{"formula": "(100) Mg2 Sc1 Sn3 surface", "sg": "#65", "case": "film thickness 4.5 Å", "xc": "r2SCAN+D3(BJ)-ATM", "surface energy γ [J/m2]": 0.86}
{"formula": "MoIr2", "sg": "Cmcm", "xc": "PBEsol", "mean atomic volume [Å³/atom]": 14.3}